Calculated properties

According to r2SCAN meta-GGA, cleavage fracture on a (111) plane decorated with S_Cu substitutional defects in Cu (Fm$\bar{3}$m) (18.09 S per nm² or 1 per primitive cell of the plane, neutral cell, cut between atomic planes 2.06 Å apart) has a traction at a rigid opening displacement of 0.25 Å of 9.13 GPa, a traction at a rigid opening displacement of 0.35 Å of 9.64 GPa, a traction at a rigid opening displacement of 0.45 Å of 9.34 GPa, a traction at a rigid opening displacement of 0.65 Å of 7.94 GPa, a traction at a rigid opening displacement of 0.9 Å of 5.94 GPa and a traction at a rigid opening displacement of 1.4 Å of 3.31 GPa.

At the r2SCAN meta-GGA level, cleavage fracture on a (100) plane decorated with P_N substitutional defects in TiN (Fm$\bar{3}$m) (2.79 P per nm² or 1 per 4 primitive cells of the plane, neutral cell, cut between atomic planes 2.12 Å apart, with Ti and N outermost on both sides) shows a traction at a rigid opening displacement of 2.2 Å of 2.40 GPa.